the gas-phase dissociative electron attachment e⁻ + WBr6 → WBr5⁻ + Br by r²SCAN-D4//ωB97X-D3(BJ) (remark: not checked against measurements) => thermodynamic threshold energy at 0 K -1.53 eV
gas-phase dissociative ionization e⁻ + BMeF2 → BMeF + F⁺ + 2 e⁻ by r²SCAN-D4//ωB97X-D3(BJ) (remark: not checked against measurements) => thermodynamic threshold energy at 0 K 24.75 eV
gas-phase dissociative ionization e⁻ + CF2=C=CF2 → C3F3 + F⁺ + 2 e⁻, parent molecule: tetrafluoroallene by r²SCAN-D4//ωB97X-D3(BJ) => thermodynamic threshold energy at 0 K 22.46 eV
gas-phase dissociative electron attachment e⁻ + MoO2(NEt2) → MoO2 + NEt2⁻ by ωB97M-V//ωB97X-D3(BJ) (remark: not checked against measurements) => thermodynamic threshold energy at 0 K 3.16 eV
gas-phase dissociative electron attachment e⁻ + PEt2 → PEt + C2H5⁻ by PBE0-D3(BJ)//ωB97X-D3(BJ) (remark: not checked against measurements) => thermodynamic threshold energy at 0 K 3.13 eV
the gas-phase dissociative electron attachment e⁻ + GaEtCl2 → GaCl2⁻ + C2H5 by CCSD(T)//ωB97X-D3(BJ) (remark: not checked against measurements) => thermodynamic threshold energy at 0 K 0.01 eV
reaction RuH(PF3)2(g) + e⁻ → Ru(PF3)2⁺(g) + H(g) + 2e⁻ by ωB97M-V//ωB97X-D3(BJ) (remark: not checked against measurements) => thermodynamic threshold energy at 0 K 9.91 eV
gas-phase ion-pair formation e⁻ + EtCp → C7H8⁺ (SMILES CCC1=CC=C[C]1) + H⁻ + e⁻, parent molecule: ethylcyclopentadienyl radical by PBE0-D3(BJ)//ωB97X-D3(BJ) (remark: not checked against measurements; a ground state's spin is unsure) => thermodynamic threshold energy at 0 K 12.12 eV